Calculated properties

formula, symmetry, case, functional, remark, result
β-ZrF₄(100) with one extra ZrF₄ unit, -, "reaction Zr* + 4 F* + H2O(g) → ZrF3(OH)(g) + HF(g) at the added Zr atom (originally bonded to 6 F), 1.54 nm² surface cell", rev-vdW-DF2//r²SCAN+rVV10, r2SCAN+rVV10 missed its lab check on which materials etch, overall reaction energy per atom removed 1.84 eV
hexagonal zirconium diboride, "P6/mmm, hexagonal", "O interstitial, in equilibrium with O₂ at 1 bar, compound phases excluded", r2SCAN meta-GGA, not checked against measurements, "log₁₀ c_eq (dissolved O atoms per host atom, T = 100 °C) -22.7; log₁₀ c_eq (dissolved O atoms per host atom, T = 400 °C) -14.7; log₁₀ c_eq (dissolved O atoms per host atom, T = 800 °C) -10.9"
surface step Ru(acac)2(CO)₂* → Ru(acac)2(CO)* + CO* on a slab of Ru(10-15) carrying 5.9 preadsorbed O atoms per nm², -, "1.69 nm² cell, acac: acetylacetonate", rev-vdW-DF2, "this method missed its lab check on clean surfaces' barriers; the layer rearranges into a higher form than its reference, and a lower one may exist; the search may have missed a lower arrangement of the layer; any barrier to entering the layer is left out", E_TS − E(gas-phase reactant) -1.86 eV
anatase TiO2, I41/amd, "Fe on Ti's site, net spin 4 μB at charge 0 and 5 μB at charge -1", HSE06 hybrid DFT, "the host also self-traps holes; such barriers missed their lab check, and real ones can be far lower", classical barrier for hole capture at charge state -1 (configuration-coordinate diagram) 0.00 eV; Marcus barrier for hole capture in charge state -1 0.00 eV
ruthenium–ligand bond scission Ru(CH₂C(CH)CH₂)* → Ru* + CH₂C(CH)CH₂* on Al/Ru-terminated RuAl(110), -, -, harmonic transition-state theory on optB88-vdW//rev-vdW-DF2, "the same calculation in rev-vdW-DF2 missed its lab check on barriers; the barrier may be far too high, as the path may not begin at the reactant's lowest pose", "log10 k_f(200 °C) in s⁻¹ 1.9; log10 k_f(300 °C) in s⁻¹ 3.8; log10 k_f(400 °C) in s⁻¹ 5.2; 300 °C reverse rate constant per site at unit coverages, log10(k/s⁻¹) 8.6"
TaI₂ adsorbed on the Al-terminated Al₃Ta(110) surface precovered with 17.2 Al atoms/nm², -, surface cell area 1.4 nm², optB88-vdW//rev-vdW-DF2, the same calculation in rev-vdW-DF2 missed its lab check on clean surfaces; the surface itself rearranges; an adsorbed state may be short-lived, "E_form (ref. Ta(s), HI(g), H₂(g)) -2.42 eV; adsorption energy penalty vs. the clean surface (positive = weaker binding) 0.26 eV"
beta-Ga2O3, C2/m, "Li on Ga's site next to a vacancy of O, charge +1, spin 1/2, on the Ga site with 4 O at a mean 1.84 Å and the O site with 3 Ga at a mean 1.91 Å, about C1 symmetry, nucleus: Ga with 4 O at 1.83 to 1.89 Å, 1.89 Å from the atom with the most spin", r²SCAN on HSE06 geometries, -, spin density integrated over the atom's Voronoi cell -0.007 electrons
cation-codoped polar orthorhombic HfO₂ containing La (3.12% of cation sites) and P (3.12% of cation sites), -, "σ = 0, Hf₃₀LaPO₆₄ SQS (one configuration), homogeneous P reversal through Pbcm, O anions traversing the metal planes", r²SCAN+rVV10, not checked against measurements, "ferroelectric switching barrier 171.4 meV per formula unit; energy difference between the reversed and initial states at fixed dopant positions 7.8 meV per formula unit; c-axis spontaneous polarization, half the polarization change on switching 73.5 μC/cm²"
monoclinic HfO2, P21/c, "Lu on Hf's site, charge 0, spin 1/2, about C1 symmetry, nucleus: O with 2 Hf at 2.01 to 2.03 Å and 1 Lu at 2.24 Å, 2.85 Å from the atom with the most spin", HSE06 hybrid DFT, "a lower, rearranged state exists", ¹⁷O isotropic hyperfine coupling constant -2.74 MHz; ¹⁷O dipolar hyperfine coupling T (A∥ = a_iso + 2T) -4.20 MHz; ¹⁷O NQCC 1.12 MHz; EFG asymmetry parameter η 0.36; spin density integrated over the atom's Voronoi cell 0.022 electrons; l = 0 projected spin population in the atom's PAW sphere 0.001 electrons
cubic indium phosphide, "F-43m, cubic", "recoiling P atom, single 17.2 eV recoil event, 4 In nearest neighbours, 144-atom supercell at 0 K, initial velocity ~3° from [-1-1-1] and 3° from the vector to one of those neighbours, aimed to miss the In atom 2.5 Å ahead by 0.1 Å", r²SCAN molecular dynamics, "may be off, as a trajectory didn't conserve energy well", potential energy relative to the perfect crystal at 435.34 fs 12.66 eV; potential energy relative to the perfect crystal at 650.77 fs 10.87 eV; potential energy relative to the perfect crystal at 976.09 fs 9.35 eV
4H-silicon carbide, -, "complex formed by a F interstitial and Mg substituting for Si, 4H polytype, charge +1, spin 1, on the quasi-cubic site of Si, about Cs symmetry, nucleus: C with 4 Si at 1.88 to 1.90 Å, 2.82 Å from the atom with the most spin, mean of 2 alike", HSE06 hybrid DFT, -, smallest-magnitude principal value of the ¹³C hyperfine tensor 3.21 MHz; principal ¹³C hyperfine coupling constant of intermediate magnitude 3.29 MHz; principal ¹³C hyperfine coupling constant of largest magnitude 13.5 MHz; core-polarization correction to the ¹³C Fermi-contact hyperfine coupling -3.64 MHz
vapor-phase ligand metathesis of InCl₃ with SiH(CH₃)₃ giving InHCl₂ and SiCl(CH₃)₃, -, -, transition-state theory with Eckart tunneling on ωB97M-V//ωB97X-D3(BJ), not checked against measurements, log10 of the ratio of reaction rate to collision rate at 100 °C in the high-pressure limit -11.9; log10 of the ratio of reaction rate to collision rate at 200 °C in the high-pressure limit -10.5; log10 of the ratio of reaction rate to collision rate at 300 °C in the high-pressure limit -9.5; log10 of the ratio of reaction rate to collision rate at 400 °C in the high-pressure limit -8.9
"Co(CO)(NO)(ads) on (Al,Co)-terminated CoAl(110) with O preadsorbed at 11.0 nm⁻²", -, surface cell area 0.91 nm², rev-vdW-DF2, the surface itself rearranges, shortest bond from adsorbate Co to surface Co 2.35 Å; shortest adsorbate-to-substrate Co–Al bond distance 2.54 Å; shortest adsorbate-to-substrate C–Co bond distance 1.83 Å; shortest adsorbate-to-substrate C–Al bond distance 2.38 Å; intra-adsorbate Co–C bond length 2.24 Å; intra-adsorbate Co–O bond length 2.05 Å
β-silicon nitride, -, "complex formed by C substituting for Si and C substituting for Si, total spin moment of 0 μB in the -2 charge state and 1 μB in the -3 charge state, with a metastable structure in the -2 charge state", HSE06 + one-dimensional multiphonon theory, "it has rearranged away from the named sites; one charge is never the lowest (negative U); the carrier changes its orbital on the way; one vibration describes it poorly; from an extrapolated curve; the repulsion is overstated; such values missed their lab check badly, and real capture can be far faster", "electron capture cross-section σ_n at 300 K via direct multiphonon emission, defect charge q = -2 before capture 3.8e-22 cm²; electron capture cross-section σ_n at 150 K via direct multiphonon emission, defect charge q = -2 before capture 3.2e-24 cm²; electron capture cross-section σ_n at 450 K via direct multiphonon emission, defect charge q = -2 before capture 5.9e-21 cm²; direct multiphonon electron capture coefficient at 300 K for the defect in charge state -2 5.3e-15 cm³/s; activation energy of the electron capture cross-section near 300 K, charge state -2 0.18 eV"
AlSb, F-43m, interstitial Mn, DD-RSH-CAM, "a lower state may be missing; spin-orbit coupling matters here, and is left out; a less sure level; less sure for a partly filled d or f shell; this method missed its lab check", ε(+1/+2) − E_v 0.91 eV; E_c − ε(+1/+2) 0.88 eV
bare Pd(111) substrate, -, "ordered monolayer of the amine C4H11N (R-NH2 → RNH2*, R = butyl), surface density 5.09 molecules per nm², 1 in each cell", rev-vdW-DF2, this kind of calculation missed its lab check; r2SCAN+rVV10's magnetism here may be an artefact; such tilts were far too large, angle between the chain axis and the surface normal 31 deg
HCHO* dissociation to CH₂* + O* on F/Mo(110) with 10.7 F atoms/nm², -, surface cell area 1.12 nm², harmonic transition-state theory on RPBE//rev-vdW-DF2, "the layer has a lower arrangement that the search missed; the layer rearranges into a higher form than its reference, and a lower one may exist; any barrier to entering the layer is left out", "log10 of the probability of reaction per impinging gas molecule at 300 °C, provided the layer does not block it 0.0"
the transition state in the aqueous cleavage of the Al-O bond of AlF2(H2O)-OAl(OH)2(H2O) (a cluster model of Al2O3) by acid hydrolysis with H3O⁺, -, "3 further explicit waters, etchant at 1 mol/L, hydrolysis; at this point: Al-O breaks", B3LYP-D4/C-PCM, -, imaginary frequency magnitude 38 cm⁻¹
amorphous SiO2 with 4.1 OH per nm², -, "gain peak (mostly the antisymmetric Si-O stretch of O bonded to two Si) in the infrared difference spectrum (after less before, reacting groups only, field normal to the surface, 20 cm-1 line width) of the step O-H* + SiMe2(NMe2)2 → O-SiMe(NMe2)2* + CH4, 1.5 nm² cell", r²SCAN+rVV10, "not checked against measurements; one small patch, and a learned potential made the glass; the product may have lower forms", ΔI_IR gained per cell (equal-height single line) 140 km/mol
"S hopping along the Rh/TiN coincidence interface (Rh(111) ∥ TiN(111), Ti-terminated)", -, "16:13 heterointerface supercell, azimuthal angle 13.9°, misfit strain of -0.4% and -0.4% accommodated in TiN", r2SCAN meta-GGA, this method missed its lab check; an idealized interface; may depend on the cell's width, migration energy of the S–vacancy pair on Rh sites along [-101] 1.97 eV; migration energy of the S–vacancy pair on Rh sites along [1-21] 1.97 eV
orthorhombic nickel monosilicide, "Pnma, orthorhombic", "As-H pair (As on Si's site and interstitial H), MnP-structured host, 96-site supercell, separation 3.39 Å, disjoint first-neighbour shells, local environment of H: 3 Ni, 2 Si", r2SCAN meta-GGA, not checked against measurements, binding energy (positive for attraction) -0.021 eV
TiN(100) (clean surface), -, "W atom (in Cl4W; bonded to 4 Cl, and to N of the surface) of the adsorbed product of the step WCl5 → WCl4* + Cl*, adsorption density 0.86 nm⁻²", r²SCAN+rVV10, may be in another magnetic state; the product may have lower forms, W-Cl bond length (min) 2.39 Å; largest bond length d(W–Cl) 2.42 Å; adsorbate–substrate bond distance d(W–N) 1.98 Å; vertical offset Δz from the highest non-H atom of the pre-adsorption surface 2.0 Å
C11b MoSi₂ with Ru substituted on Si sites at the (103)[010] symmetric tilt grain boundary, -, solute coverage of one atom per 0.99 nm², r2SCAN meta-GGA, not checked against measurements; may not be fully relaxed; the solute relaxes over 1 Å off that site, solute segregation energy to the energetically preferred site from a substitutional site in bulk MoSi₂ (negative if bound) -2.38 eV
nitrided 4H-SiC(11-20)/SiO₂ stack, -, "Si atom (bonded to 1 H at 1.48 Å, 1 N at 1.81 Å and 2 C at 1.82 to 1.92 Å; 5.7 Å from the defect's centre; 0.7 Å into the 4H-SiC from the interface) at interstitial H (charge -1; 2.4 Å into the amorphous SiO2 from the interface) in a stack", HSE06 hybrid DFT, one small model of the interface, "q_Si (IAO, ground state) 1.03 e"
a-InGaZnO (In:Ga:Zn = 1:1:2), -, "O atom (neighbours Ga at 1.87 Å (which has 4 O), Zn at 1.90 Å (3 O), In at 2.25 Å (6 O); 3.27 Å from the defect) at an O vacancy holding one H (charge 0; as H on metal; the missing O was bonded to 1 In, 1 Ga and 2 Zn; nearest metals In at 1.6 Å, Zn at 2.3 Å, Zn at 2.4 Å, Ga at 2.4 Å and Ga at 3.5 Å)", HSE06 on r²SCAN geometries, not checked against measurements; a learned potential made the glass; this form is never the stable one in HSE06, isotropic hyperfine interaction constant of the ¹⁷O nucleus -25.7 MHz; principal ¹⁷O HFCC (smallest in magnitude) -14.2 MHz; ¹⁷O HFC tensor principal value of intermediate magnitude -14.3 MHz; ¹⁷O hyperfine coupling A_zz (largest-magnitude principal value) -48.5 MHz
"Al₂O₃(1-102) (α phase, clean surface)", -, "etch step *AlF + HF(g) → *AlF-F + H (on 1 O), where F is shared with Al (HF splitting its H-F bond; once the site has reacted with 1 HF), 1.22 nm² surface cell", r²SCAN+rVV10, -, new Al-F bond length in the product 1.76 Å
zinc-blende gallium arsenide, "F-43m, cubic", "complex formed by the Ga vacancy and C substituting for As, μ_tot(q = -2) = 2 μB, μ_tot(q = -3) = 1 μB", DD-r²SCAN + one-dimensional multiphonon theory with HSE06 coupling, "the pair isn't bound at some charges; other routes probably dominate; such values missed their lab check badly, and real capture can be far faster", "electron capture cross-section σ_n at 300 K via direct multiphonon emission, defect charge q = -2 before capture 2.6e-20 cm²"
"dimerized Si(100) (2×1) with a monolayer of F, one on each dimer atom", -, "F atom (in C5H2F6O2; bonded to C; F-C 1.33 Å; one of 3 alike) of reacted hexafluoroacetylacetone (enol) (inserted into a surface Si-Si bond), adsorption density 0.85 nm⁻²", r²SCAN+rVV10, other products may be lower, vertical offset Δz from the highest non-H atom of the pre-adsorption surface 1.3 Å
amorphous indium zinc oxide with an atomic In:Zn ratio of 1:2, -, "In atom (bonded to 6 O; 3.99 Å from the defect) at an O vacancy holding one H (charge +1; as H on metal; the missing O was bonded to 4 Zn; nearest metals Zn at 1.8 Å, Zn at 1.8 Å, Zn at 2.0 Å, Zn at 2.4 Å and Zn at 3.1 Å)", r2SCAN meta-GGA, "such values missed their lab check, which had only other elements; a learned potential made the glass", quadrupole coupling constant C_Q of ¹¹⁵In 173 MHz; EFG asymmetry parameter η 0.60
cubic yttria, -, "complex formed by a native O interstitial and Hf substituting for Y, defect charge +1, Y site with CN = 6, host d(Y–O) = 2.25–2.33 Å", r2SCAN meta-GGA, -, Bader effective charge of an individual O atom at a distance of 1.1 Å from the defect center -0.74 e; Bader effective charge of an individual O atom at a distance of 1.5 Å from the defect center -0.77 e; Bader effective charge of an individual O atom at a distance of 2.2 Å from the defect center -1.43 e; mean QTAIM charge q(O) of 2 atoms 2.3 Å from the centre of the defect -1.44 e; Bader effective charge of an individual Y atom at a distance of 2.9 Å from the defect center 2.22 e; Bader effective charge of an individual O atom at a distance of 2.9 Å from the defect center -1.43 e
excess Ir atom in non-crystalline Al₂SiO₅, -, "charge state 0, ground-state site in each structural model, averaged over models", DD-PBE0 on r²SCAN geometries, not checked against measurements; a learned potential made the glass, solution energy relative to a free Ir atom -2.24 eV
W substituting for Cu at the Σ5 (210)[001] symmetric tilt grain boundary in fcc Cu, -, "one W atom per 0.14 nm² of boundary, pulled along its normal at 0 K with the lateral lattice held, 30-site bicrystal 3.6 Å across at its narrowest with boundaries 12 Å apart, strain counted from the clean bicrystal's length, tension positive", RPBE, not fully relaxed, axial stress at an applied strain of 24.75% 10.9 GPa; axial stress at an applied strain of 25.5% 11.8 GPa; axial stress at an applied strain of 27% 11.5 GPa